rev-vdW-DF2 on r²SCAN+rVV10 geometries gives one Ar atom in amorphous Hf2Si2O5N2 (at one cell's lowest site, centred 2.4 Å from the nearest atom of the undisturbed glass, closest contact Ar to O 2.75 Å) (remark: not checked against measurements; a learned potential made the glass; the energy may include a settling of the glass) a dissolution energy (referenced to the free gas, negative if favorable) of 0.47 eV.
r²SCAN gives amorphous Al3O3N with one added Rh atom (for q = 0, averaged over cells with only the lowest-energy site of each counted) (remark: not checked against measurements; a learned potential made the glass) a dissolution energy relative to bulk Rh of 3.02 eV and a solution energy relative to an isolated Rh atom of -2.39 eV.
r²SCAN+rVV10 on rescaled r²SCAN geometries predicts that I trapped at a vacancy of O in IrO2 (space group P42/mnm) (I next to 4 Ir and 6 O, including the vacancy's formation, I taken from HI with release of H2, removed O referred to the pure element) (remark: not checked against measurements) has an energy of solution ΔE_sol (ZPE not included) of 7.44 eV and a dissolution energy with r2SCAN zero-point correction of 7.48 eV.
r²SCAN gives amorphous HfSiO4 with one added Au atom (charge state q = -1, electron chemical potential at midgap, average over the cells' most stable sites) (remark: not checked against measurements; a learned potential made the glass) a dissolution energy relative to bulk Au of 2.09 eV and a solution energy relative to an isolated Au atom of -1.34 eV.
r²SCAN gives Cr on the Si site in TiSi2 (space group No. 70) (remark: not checked against measurements) a solution energy of Cr relative to bulk Cr and bulk Si of 1.81 eV.
DD-PBE0 on r²SCAN geometries gives amorphous SrTiO3 with one added Ir atom (for q = 0, averaged over cells with only the lowest-energy site of each counted) (remark: not checked against measurements; a learned potential made the glass) a solution energy relative to an isolated Ir atom of -3.04 eV.
RPBE on rescaled r²SCAN geometries predicts that S at an interstitial site in W (space group No. 223) (energetically favored site, sulfur surrounded by 5 W, supplied by H2S decomposition giving off H2) (remark: not checked against measurements) has an energy of solution ΔE_sol (ZPE not included) of 4.18 eV and a dissolution energy with r2SCAN zero-point correction of 4.14 eV.
PBEsol on rescaled r²SCAN geometries gives C bound to the Ti vacancy in AlTi2N (space group No. 194) (C with 3 Al and 3 Ti neighbors, incl. vacancy formation, μ_C from CH4 with H2 released, μ_Ti from pure Ti) (remark: not checked against measurements; a site further from the vacancy may bind it more) an energy of solution ΔE_sol (ZPE not included) of 6.23 eV and a dissolution energy with r2SCAN zero-point correction of 5.67 eV.